| crystal | space group | system | theory | remark | result |
|---|---|---|---|---|---|
| diamond cubic Si | Fd-3m | nearest-neighbor Se_{Si}–Se_{Si} pair, net spin 1 μB at charge +1 and 0 μB at charge 0 | HISS + one-dimensional multiphonon theory with HSE06 coupling | depends on the cell's size; from an extrapolated curve; other routes probably dominate; such values missed their lab check badly, and real capture can be far faster | direct multiphonon capture cross-section at 300 K (electron capture at charge +1) 1.3e-15 cm² |
| monoclinic HfO2 | P21/c | interstitial Cu, net spin 1 μB at charge +2 and 0 μB at charge +1 | r2SCAN + one-dimensional multiphonon theory with HSE06 coupling | one vibration describes it poorly; the host also self-traps holes; depends on where the coupling is taken; such values missed their lab check badly, and real capture can be far faster | direct multiphonon capture cross-section at 300 K (hole capture at charge +1) 2.1e-17 cm² |
| sapphire (Al2O3) | - | Sb_{Al}, net spin 1 μB at charge -1 and 0 μB at charge -2 | HSE06 + one-dimensional multiphonon theory | such values missed their lab check badly, and real capture can be far faster | direct multiphonon capture cross-section at 300 K (electron capture at charge -1) 1.5e-18 cm²; direct multiphonon capture cross-section at 150 K (electron capture at charge -1) 4e-19 cm²; direct multiphonon capture cross-section at 450 K (electron capture at charge -1) 2.5e-18 cm²; direct multiphonon capture coefficient at 300 K (electron capture at charge -1) 2.7e-11 cm³/s; activation energy of the capture cross-section near 300 K (electron capture at charge -1) 0.04 eV |
| β-N4Si3 | - | Si_{i}, net spin 1 μB at charge -1 and 0 μB at charge -2 | HSE06 + one-dimensional multiphonon theory | other routes probably dominate; depends on where the coupling is taken; such values missed their lab check badly, and real capture can be far faster | direct multiphonon capture cross-section at 300 K (electron capture at charge -1) 2.4e-20 cm²; direct multiphonon capture cross-section at 150 K (electron capture at charge -1) 3.4e-21 cm²; direct multiphonon capture cross-section at 450 K (electron capture at charge -1) 5.8e-20 cm²; direct multiphonon capture coefficient at 300 K (electron capture at charge -1) 3.3e-13 cm³/s; activation energy of the capture cross-section near 300 K (electron capture at charge -1) 0.06 eV |
| zinc-blende GeSi | - | Mn_{i}, an ordered alloy, net spin 4 μB at charge +1 and 3 μB at charge 0 | DD-r2SCAN + one-dimensional multiphonon theory with HSE06 coupling | the spin is unsure; from an extrapolated curve; near or past the s-wave limit, so it only shows fast capture; such values missed their lab check badly, and real capture can be far faster | direct multiphonon capture cross-section at 300 K (electron capture at charge +1) 2.4e-14 cm² |
| wurtzite GaN | P63mc | Sc on Ga's site next to a vacancy of Ga, net spin 1 μB at charge -2 and 0 μB at charge -3 | HSE06 + one-dimensional multiphonon theory | the carrier changes its orbital on the way; such values missed their lab check badly, and real capture can be far faster | direct multiphonon capture cross-section at 300 K (electron capture at charge -2) 1.7e-20 cm²; direct multiphonon capture cross-section at 150 K (electron capture at charge -2) 1.5e-21 cm²; direct multiphonon capture cross-section at 450 K (electron capture at charge -2) 5.8e-20 cm²; direct multiphonon capture coefficient at 300 K (electron capture at charge -2) 4.4e-13 cm³/s; activation energy of the capture cross-section near 300 K (electron capture at charge -2) 0.08 eV |
| β-Ga2O3 | C2/m | W_{Ga}, on the Ga site with 6 O neighbours at a mean 2.00 Å, net spin 1 μB at charge +2 and 2 μB at charge +1 | DD-r2SCAN + one-dimensional multiphonon theory with HSE06 coupling | the carrier changes its orbital on the way; from an extrapolated curve; other routes probably dominate; such values missed their lab check badly, and real capture can be far faster | direct multiphonon capture cross-section at 300 K (electron capture at charge +2) 2.4e-17 cm² |
| alpha-quartz O2Si | - | nearest-neighbor H_{i}–O_{i} pair, net spin 1 μB at charge 0 and 0 μB at charge -1, in a metastable form at charge -1 | HSE06 + one-dimensional multiphonon theory | from an extrapolated curve; other routes probably dominate; near or past the s-wave limit, so it only shows fast capture; depends on where the coupling is taken; such values missed their lab check badly, and real capture can be far faster | direct multiphonon capture cross-section at 300 K (hole capture at charge -1) 2.5e-15 cm²; direct multiphonon capture cross-section at 150 K (hole capture at charge -1) 2.5e-15 cm²; direct multiphonon capture cross-section at 450 K (hole capture at charge -1) 3.6e-15 cm²; direct multiphonon capture coefficient at 300 K (hole capture at charge -1) 1.4e-08 cm³/s; activation energy of the capture cross-section near 300 K (hole capture at charge -1) 0.01 eV |
| hexagonal La2O3 | P-3m1 | Y on La's site, net spin 0 μB at charge 0 and 1 μB at charge -1 | HISS + one-dimensional multiphonon theory with HSE06 coupling | from an extrapolated curve; such values missed their lab check badly, and real capture can be far faster | direct multiphonon capture cross-section at 300 K (electron capture at charge 0) 4.3e-17 cm² |
| InGaZnO4 | P2/m | Re on Ga's site, with its cations ordered, net spin 0 μB at charge +4 and 1 μB at charge +3 | r2SCAN + one-dimensional multiphonon theory with HSE06 coupling | one charge would lose its carrier to a band; from an extrapolated curve; other routes probably dominate; such values missed their lab check badly, and real capture can be far faster | direct multiphonon capture cross-section at 300 K (electron capture at charge +4) 8.6e-19 cm² |
| monoclinic HfO4Zr | Pc | V_{O}, on the O site with 2 Hf + 1 Zr neighbours at a mean 2.11 Å, net spin 0 μB at charge +2 and 1 μB at charge +1 | HISS + one-dimensional multiphonon theory with HSE06 coupling | near or past the s-wave limit, so it only shows fast capture; such values missed their lab check badly, and real capture can be far faster | direct multiphonon capture cross-section at 300 K (electron capture at charge +2) 4.2e-15 cm² |
| B4 OZn | - | V_{Zn}, net spin 2 μB at charge 0 and 1 μB at charge -1 | r2SCAN + one-dimensional multiphonon theory with HSE06 coupling | from an extrapolated curve; such values missed their lab check badly, and real capture can be far faster | direct multiphonon capture cross-section at 300 K (electron capture at charge 0) 3.7e-22 cm² |
| 4H-CSi | - | C_{i}, net spin 1 μB at charge -1 and 0 μB at charge -2 | HISS + one-dimensional multiphonon theory with HSE06 coupling | such values missed their lab check badly, and real capture can be far faster | direct multiphonon capture cross-section at 300 K (electron capture at charge -1) 1.6e-16 cm² |
| monoclinic O2Zr | - | In_{Zr}, net spin 2 μB at charge +1 and 1 μB at charge 0 | HISS + one-dimensional multiphonon theory with HSE06 coupling | the same atoms are lower as another defect; the carrier changes its orbital on the way; the host also self-traps holes; from an extrapolated curve; near or past the s-wave limit, so it only shows fast capture; such values missed their lab check badly, and real capture can be far faster | direct multiphonon capture cross-section at 300 K (hole capture at charge 0) 2.7e-14 cm² |
| zinc-blende InP | F-43m | Ga_{P}, net spin 2 μB at charge 0 and 1 μB at charge -1 | HSE06 + one-dimensional multiphonon theory | the spin is unsure; the carrier changes its orbital on the way; from an extrapolated curve; other routes probably dominate; depends on where the coupling is taken; such values missed their lab check badly, and real capture can be far faster | direct multiphonon capture cross-section at 300 K (electron capture at charge 0) 8.8e-21 cm²; direct multiphonon capture cross-section at 150 K (electron capture at charge 0) 3.2e-21 cm²; direct multiphonon capture cross-section at 450 K (electron capture at charge 0) 1.2e-20 cm²; direct multiphonon capture coefficient at 300 K (electron capture at charge 0) 3.6e-13 cm³/s; activation energy of the capture cross-section near 300 K (electron capture at charge 0) 0.03 eV |
| bixbyite In2O3 | Ia-3 | Fe_{In}, on the In site with 6 O neighbours at a mean 2.19 Å, net spin 4 μB at charge +1 and 5 μB at charge 0 | HSE06 + one-dimensional multiphonon theory | other routes probably dominate; such values missed their lab check badly, and real capture can be far faster | direct multiphonon capture cross-section at 300 K (electron capture at charge +1) 1e-20 cm²; direct multiphonon capture cross-section at 150 K (electron capture at charge +1) 8.5e-21 cm²; direct multiphonon capture cross-section at 450 K (electron capture at charge +1) 1.3e-20 cm²; direct multiphonon capture coefficient at 300 K (electron capture at charge +1) 2.6e-13 cm³/s; activation energy of the capture cross-section near 300 K (electron capture at charge +1) 0.02 eV |